At the B3LYP-D4/C-PCM with no outer waters level, B(C$_{2}$O$_{4}$)(OH)$_{2}$⁻ (aq) (tetrahedral, singlet, ligand bound by 2 carboxyl O; ligand, in any protonation state: oxalate) shows a boron–carboxyl oxygen bond length of 1.544 Å and a bond length R(B–OH) of 1.423 Å.